Computed values

formula  symmetry  system  theory  magnetic moment of Re at the site nearest the fault plane [μ_B]  μ(Re) far from the fault [μ_B]
Ag (silver)  Fm-3m  Re on Ag's site at the coherent twin boundary on (111)  r²SCAN  2.28  2.15